DFT results

1. BH2 adsorbed on Ir(111) precovered with 7.8 F per nm², 1.03 nm² cell: rev-vdW-DF2 shortest B-Ir distance (adsorbate B, surface Ir) 2.06 Å, shortest H-Ir distance (adsorbate H, surface Ir) 1.80 Å, d_max(B-H) within the adsorbate 1.36 Å